First-principles data

According to r²SCAN+rVV10//rev-vdW-DF2, decomposition of adsorbed Mo(C2H4)I3 to adsorbed MoI3 and adsorbed C2H4 on the Mo(110) surface (remark: the same calculation in rev-vdW-DF2 missed its lab check; the barrier may be far too high, as the path may not begin at the reactant's lowest pose; only an estimate, as no saddle converged) has a barrier height from the adsorbed reactant to the transition state of 0.67 eV. At the RPBE//rev-vdW-DF2 level, the reaction Ru(CH2CHCHCH2)(PhEt)* → Ru(CH2CHCHCH2)* + PhEt* on Ru(10-15) (PhEt: ethylbenzene) (remark: the path may rise further; only an estimate, as no saddle converged) shows a barrier height from the adsorbed reactant to the transition state of 0.13 eV and a saddle-point energy with respect to the gaseous reactant of -1.62 eV.